{"compound": "Na2HgSiS4", "space_group": "I-42m", "method": "optPBE-vdW", "volume [Å³/atom]": 25}